First-principles data

Compound; System; Method; Normal component of the Cu kinetic energy after 14.24 fs [eV]; Normal component of the Cu kinetic energy after 26.28 fs [eV]; Normal component of the Cu kinetic energy after 42.24 fs [eV]; Normal component of the Cu kinetic energy after 60.02 fs [eV]; Normal component of the Cu kinetic energy after 80.7 fs [eV]; Normal component of the Cu kinetic energy after 105.93 fs [eV]
surface obtained by adding 3.9 Cl atoms per nm² to bare Cu(100); recoil ejection of Cu from the surface, kick along the outward normal to the Cu atom, which has 8 Cu-Cu and 1 Cu-Cl bonds to the surface and lies 1.69 Å below the highest atom, 1.01 nm² cell at 0 K, one trajectory after a recoil of 5.417 eV; r²SCAN molecular dynamics; 4.91; 4.06; 3.11; 2.35; 1.63; 0.99